{"compound": "AgYS2", "space_group": "No. 113", "method": "DFT (LDA)", "average electron effective mass [m₀]": 0.49}